SiC (P63mc), (0001) surface, wurtzite structure, 20.2 Å slab, relaxed in the 1×1 cell, cut between atomic planes 1.90 Å apart, with Si outermost on one side and C on the other, on the side cut with C outermost, for the Si atom 0.43 Å below the outermost atom by r2SCAN (remark: may depend on the slab's thickness) => outward relaxation relative to the bulk-terminated position 0.04 Å, magnitude of the lateral shift from the unrelaxed bulk position 0.00 Å, Bader effective charge Q 2.80 e, shortest Si-C interatomic distance 1.826 Å, atomic moment μat 0.04 Bohr magnetons